{"formula": "CoNiCu", "sg": "No. 156", "xc": "revTPSS", "N(E) within ~0.4 eV of EF [states/eV per atom]": 1.004, "near-EF spin polarization [%]": -65.03, "maximum atom-resolved spin moment [Bohr magnetons]": 1.655}
{"formula": "CoCuAl", "sg": "No. 216", "case": "Cd_Al, 1 in 8", "xc": "DFT (PBE)", "remark": "doubtful", "N(E) within ~0.4 eV of EF [states/eV per atom]": 1.123, "near-EF spin polarization [%]": -50.72, "total magnetization of the cell [Bohr magnetons]": 6.318}